Calculated properties

Q: What does vdW-DF3-opt1 give for the ordered Hg0.8Zn0.2Se0.4Te0.6(100) surface in #44 (8.9 Å slab)?
A: The calculated smallest valence-to-conduction band gap at the same k-point is 0.461 eV.

Task: estimate the DFT-HSE06 result for ordered In0.5Ga0.5S in #15.
Answer: calculated smallest valence-to-conduction band gap at the same k-point 1.687 eV and hole effective mass (harmonic mean over directions) 0.603 mₑ